DFT results

Q: What does r²SCAN+U give for Ti<sub>4</sub>VP<sub>6</sub>O<sub>24</sub> [No. 148]?
A: The shear modulus is 61.8 GPa, the tensile modulus is 158 GPa, the Poisson coefficient is 0.28, the volumetric mass density is 3.06 g/cm3, the bulk modulus B is 112 GPa and the elastic anisotropy index Aᵁ is 0.28.

Task: estimate the r2SCAN meta-GGA result for AuMg<sub>3</sub>Sc<sub>4</sub> [No. 123].
Answer: shear modulus 33.8 GPa, tensile modulus 85.8 GPa, Poisson coefficient 0.27, volumetric mass density 4.23 g/cm3, bulk modulus B 60.8 GPa and elastic anisotropy index Aᵁ 2.2

Task: estimate the r2SCAN meta-GGA result for Ga<sub>3</sub>Au<sub>4</sub>La<sub>2</sub>Si [No. 115].
Answer: shear modulus 36.7 GPa, tensile modulus 98.6 GPa, Poisson coefficient 0.34, volumetric mass density 10.5 g/cm3, bulk modulus B 104 GPa and elastic anisotropy index Aᵁ 0.37

Task: estimate the r²SCAN+rVV10 result for CsLi2Br3 [Immm].
Answer: shear modulus 9.5 GPa, tensile modulus 24.9 GPa, Poisson coefficient 0.30, volumetric mass density 3.78 g/cm3, bulk modulus B 20.8 GPa and elastic anisotropy index Aᵁ 2.5

Task: estimate the r2SCAN meta-GGA result for InZnAgPd [No. 216].
Answer: shear modulus 21.4 GPa, tensile modulus 60.5 GPa, Poisson coefficient 0.42, volumetric mass density 9.87 g/cm3, bulk modulus B 119 GPa and elastic anisotropy index Aᵁ 7.5

Task: estimate the r2SCAN meta-GGA result for LuAuIn [P-62m].
Answer: shear modulus 45.6 GPa, tensile modulus 119 GPa, Poisson coefficient 0.30, volumetric mass density 12.4 g/cm3, bulk modulus B 97.2 GPa and elastic anisotropy index Aᵁ 1.7

Q: What does r2SCAN meta-GGA give for Sr2RhZn3Ge4 [P-4m2]?
A: The shear modulus is 28.9 GPa, the tensile modulus is 76.4 GPa, the Poisson coefficient is 0.32, the volumetric mass density is 6.39 g/cm3, the bulk modulus B is 71.2 GPa and the elastic anisotropy index Aᵁ is 0.37.

Task: estimate the r2SCAN meta-GGA result for In<sub>8</sub>MnLa<sub>2</sub> [No. 123].
Answer: shear modulus 31.4 GPa, tensile modulus 78.8 GPa, Poisson coefficient 0.26, volumetric mass density 7.28 g/cm3, bulk modulus B 53.6 GPa and elastic anisotropy index Aᵁ 0.05

Q: What does r²SCAN+rVV10 give for Sr<sub>2</sub>Ge<sub>2</sub>Bi [No. 127]?
A: The shear modulus is 29.0 GPa, the tensile modulus is 72.1 GPa, the Poisson coefficient is 0.24, the volumetric mass density is 6.19 g/cm3, the bulk modulus B is 46.8 GPa and the elastic anisotropy index Aᵁ is 0.13.

Q: What does r2SCAN meta-GGA give for Zr<sub>2</sub>B<sub>3</sub> [No. 63]?
A: The shear modulus is 186 GPa, the tensile modulus is 431 GPa, the Poisson coefficient is 0.16, the volumetric mass density is 6.17 g/cm3, the bulk modulus B is 208 GPa and the elastic anisotropy index Aᵁ is 0.10.

Task: estimate the r2SCAN meta-GGA result for Ir<sub>2</sub>AgF<sub>11</sub> [No. 140].
Answer: shear modulus 10.6 GPa, tensile modulus 28.7 GPa, Poisson coefficient 0.35, volumetric mass density 5.53 g/cm3, bulk modulus B 31.8 GPa and elastic anisotropy index Aᵁ 3.5

Q: What does r2SCAN meta-GGA give for ScTi3As2 [I4mm]?
A: The shear modulus is 74.8 GPa, the tensile modulus is 187 GPa, the Poisson coefficient is 0.25, the volumetric mass density is 5.55 g/cm3, the bulk modulus B is 124 GPa and the elastic anisotropy index Aᵁ is 0.49.